defect chalcopyrite ZnGa2S4 [I-4] / r2SCAN meta-GGA (remark: signs depend on the cell's orientation) / linear EO (Pockels) coefficient r41 -2.50 pm/V / linear EO (Pockels) coefficient r63 -2.44 pm/V / linear EO (Pockels) coefficient r51 0.13 pm/V / linear EO (Pockels) coefficient r13 0.12 pm/V
La2ScRhO6 [P21/c] / r2SCAN meta-GGA (remark: without LO-TO splitting) / maximum zone-center phonon frequency (no LO-TO splitting) 685 cm-1
monoclinic MoSrBa₂O₆ [C2/m, #12], p-type carriers / HSE06+SOC / (S²σ/τ)_max at T = 300 K 13 ×10¹⁰ W/(m K² s) / (S²σ/τ)_max at T = 600 K 21 ×10¹⁰ W/(m K² s) / (S²σ/τ)_max at T = 900 K 25 ×10¹⁰ W/(m K² s)
hexagonal Mo₃WTe₂Se₆ [P6̄m2, #187], at T = 600 K / r2SCAN+rVV10 / median speed of heat-carrying phonons along the lowest-κ direction 1.3 km s⁻¹ / median relaxation time of heat-carrying phonons along the lowest-κ direction 52 ps